First-principles data

According to DFT (r2SCAN), Hf3Ir2Ga3 in P-62m has a volume per atom of 17.9 Å³/atom.